Crystal	System	Functional	Remark	Energy of the transition state less that on the clean surface, both relative to the gas [eV]
reaction Ru(cymene)(chd)* + O* → Ru(cyclo[C(CH(CH3)2)CHCHC(CH2)CHCH])(chd)* + OH* on Ru(0001) precovered with 7.5 O per nm²	1.59 nm² cell, chd: 1,3-cyclohexadiene, cymene: p-cymene	optB88-vdW//rev-vdW-DF2	the same calculation in rev-vdW-DF2 missed its lab check on clean surfaces' barriers; it binds differently on the clean surface; the clean surface's cell may differ in width	1.11
the reaction Mo(CH2CHCH2)Cp(CO)2* + O* → Mo(cyclo[CCHCHCHCH])(CH2CHCH2)(CO)2* + OH* on Mo(321) precovered with 10.8 O per nm²	1.67 nm² cell	optB88-vdW//rev-vdW-DF2	the same calculation in rev-vdW-DF2 missed its lab check on clean surfaces' barriers; it binds differently on the clean surface; the clean surface's cell may differ in width	3.72
reaction Rh(C2H4)2(Cp)* → Rh(cyclo[CCHCHCHCH])(C2H4)2* + H* on Rh(211) precovered with 7.9 NH per nm²	lateral cell area: 1.78 nm²	RPBE//rev-vdW-DF2	the clean surface was searched harder than the layer; it binds differently on the clean surface; the clean surface's value is doubtful	1.38
the reaction SiH2I2* → SiH2I* + I* on Si-terminated PtSi(011) (axes b < a < c) precovered with 5.1 F per nm²	1.58 nm² cell	r2SCAN+rVV10//rev-vdW-DF2	the same calculation in rev-vdW-DF2 missed its lab check on clean surfaces' barriers; the barrier may be too high, as the path starts above the reactants' lowest state; the surface itself rearranges; the layer rearranges into a higher form than its reference, and a lower one may exist; it binds differently on the clean surface	1.21
the reaction Ir(MeCp)(cod)* → Ir(cod)* + (MeCp)* on Ir(111) precovered with 5.0 O per nm²	1.61 nm² cell, cod: 1,5-cyclooctadiene	RPBE//rev-vdW-DF2	the barrier may be too high, as the path starts above the reactants' lowest state; the saddle is mainly another motion than the bond's breaking; the clean surface's value is doubtful	0.45
surface reaction SiHCl3(ads) → SiHCl2(ads) + Cl(ads) on Co/Si-terminated CoSi(100) with 13.7 Si adatoms per nm²	lateral cell area: 1.17 nm²	r2SCAN+rVV10//rev-vdW-DF2	the same calculation in rev-vdW-DF2 missed its lab check on clean surfaces' barriers; the saddle is mainly another motion than the bond's breaking; the slab's lower magnetic state isn't used; it binds differently on the clean surface	1.51